DFT results

[r2SCAN] alpha-Ga2O3 in R-3c, No. 167, rhodium dopant on a gallium site (remark: the spin is unsure): local moment on the Rh atom (charge +1, in its PAW sphere) = 0.70 μB